{"compound": "monoclinic SnSiS2Te2", "space_group": "P2_1", "method": "LAK", "remark": "doubtful: it includes the strain energy of another functional's geometry", "ΔE_mix vs. P21/c SiSTe and P21/c SnSTe [meV/atom]": -3.508}